Simulation summary

Ge substituting for P (site 2 of 3) in Nb4AsP3 (space group Cm) (under +1% of biaxial strain in the (001) plane ({101} on the underlying tetragonal axes), 1 in 9) was studied in LDA, where its cell length a equals 11.90 Å, its length of lattice vector b equals 3.350 Å, its length of lattice vector c equals 6.687 Å, its ⟨d⟩ from the doped site to its 6 NNs equals 2.577 Å and its lattice volume change on a per-atom basis equals 0.657 %.
Within GGA-PBE, gallium on the silicon site in GeSiO<sub>4</sub> (space group P2<sub>1</sub>/c) (1 out of 6) is found to have a cell length a of 5.216 Å, a length of lattice vector b of 4.395 Å, a length of lattice vector c of 5.220 Å, a ⟨d⟩ from the doped site to its 6 NNs of 1.960 Å and a lattice volume change on a per-atom basis of 2.517 %.